First-principles data

Au4In3Sn (space group #25), -1.2% uniaxial strain along [001] by r2SCAN+rVV10 (remark: doubtful) -> strain energy E_s 0.684 meV atom⁻¹
Hf2Zr3O10 (space group #166), +3% biaxial strain in the (0001) plane by RPBE -> hole conductivity effective mass (directional harmonic mean) 0.722 mₑ